First-principles data

According to PBEsol-1/2 on Bi 6p, Cs2BiH [Pnma] (shells: Bi 6p) has a minimum direct gap minus fundamental gap (PBEsol-1/2 on Bi 6p) of 0.00 eV.